Calculations on K on Mg's site in MgO in Fm-3m (charge -1, no free-carrier scattering, 1e20 defects/cm³) with HSE06 (partly with r²SCAN force constants) + T-matrix and Boltzmann transport (remark: the same calculation in r2SCAN missed its lab check on dopants that give free carriers; the defect's scattering is probably a little low) yield a mean phonon-defect scattering rate τ⁻¹ at 2 THz from the force-constant perturbation VK alone of 0.27 ns⁻¹, a mean phonon-defect scattering rate τ⁻¹ at 3 THz from the force-constant perturbation VK alone of 1.4 ns⁻¹, a mean phonon-defect scattering rate τ⁻¹ at 4 THz from the force-constant perturbation VK alone of 4.5 ns⁻¹, a mean phonon-defect scattering rate τ⁻¹ at 6 THz from the force-constant perturbation VK alone of 30 ns⁻¹, a mean phonon-defect scattering rate τ⁻¹ at 8 THz from the force-constant perturbation VK alone of 120 ns⁻¹ and a mean phonon-defect scattering rate τ⁻¹ at 12 THz from the force-constant perturbation VK alone of 170 ns⁻¹.
Calculations on Ca-substituted polar orthorhombic ZrO2 with Ca on 3.12% of cation sites and 1.56% of the O sites vacant to compensate it (on a (001) polar-phase template at +2% epitaxial strain, in its own energetically favored orientation, one Zr31CaO63 quasirandom configuration) with HSE06 on r²SCAN+rVV10 geometries (remark: not checked against measurements) yield a ΔE relative to the polar Pca2_1 film of -15.1 meV per formula unit.